crystal & symmetry & functional & remark & total Fermi surface area, summed over both spins [Å⁻²] & average Fermi velocity [×10⁵ m/s] & electronic density of states at the Fermi energy, N(E_F) [states/(eV atom)] \\
\hline
HfNi₂Si₂ & I4/mmm & RPBE & not checked against measurements & 30.4 & 5.55 & 0.511 \\
Ti₅Si₃ & P6₃/mcm & TASK & not checked against measurements & 13.8 & 3.18 & 0.428 \\
CrB-type NbB & - & r2SCAN & not checked against measurements & 21.4 & 7.02 & 0.228 \\
Hf₂Si & I4/mcm & LAK & not checked against measurements & 14.4 & 5.74 & 0.347 \\
RuSb & Pnma & PBEsol & not checked against measurements & 25.9 & 3.22 & 1.19 \\
LuCd2 & P6/mmm & r²SCAN+SOC & not checked against measurements; the lattice has imaginary phonons at 295 K in one or more functionals & 28.8 & 7.97 & 0.577 \\
AgAuZn₂ & Fm-3m & PBEsol & not checked against measurements & 36.5 & 14.4 & 0.239 \\
Mg₂Rh & I4/mmm & r²SCAN+SOC & not checked against measurements & 23.1 & 8.25 & 0.302 \\
LuPdAl & P-62m & LAK & not checked against measurements; the lattice has imaginary phonons at 295 K in one or more functionals & 25.3 & 5.95 & 0.548 \\
CrB-type YSi & - & r²SCAN+SOC & not checked against measurements & 17.2 & 5.20 & 0.476 \\
C11b WSi₂ & - & PBEsol & not checked against measurements & 6.57 & 7.43 & 0.0747 \\
SrAg₅ & P6/mmm & TASK & not checked against measurements & 24.7 & 11.2 & 0.321 \\